Calculated properties

[HSE06] tetragonal BaTiO3, point defect C_O, 2c site, 2-fold coordinated by titanium, average site–Ti distance 1.99 Å (remark: the perfect host is probably unstable at 0 K; a further charge may be stable): most positive stable charge state = 4 e, lower limit of the stable charge states = -2 e
[RPBE//r²SCAN+rVV10] bare (100) face of TiN, reaction BuCN → C5H8N* + H* (by C-H scission, with the H going to the surface's N; BuCN = pentanenitrile), supercell area of 1.16 nm² (remark: not checked against measurements): energy change of reaction from isolated reactants to adsorbed products = 0.84 eV
[r²SCAN ΔSCF on r²SCAN+rVV10 geometries] bare monoclinic HfO2(-111), Ti atom (bonded to 4 Cl, and to O of the surface) of intact adsorbed TiCl4, coverage 0.76 per nm² (remark: not checked against measurements; less sure, as electrons probably drifted into a level that the hole pulls down; less sure for a transition metal in a compound): Ti 2p3/2 XPS peak shift in binding energy, referenced to Ti with 4 bonded Cl neighbours in TiCl4 vapour = -1.53 eV, final-state component ΔE_final of the Ti 2p3/2 shift from Ti bonded to 4 Cl in TiCl4 gas = -1.46 eV
[r²SCAN+rVV10] amorphous Si3N4 with 4.3 NH2 and 4.3 NH per nm², reaction N-H* + SiMe3(NHSiMe3) → N-SiMe3* + SiMe3(NH2) (SiMe3(NHSiMe3) = hexamethyldisilazane), 1.16 nm² cell (remark: one patch of a glass that a learned potential made; the slab has a lower form): qB(reacting H, TS) from Bader charge analysis = 0.50 e, qB(reacting Si, TS) from Bader charge analysis = 2.98 e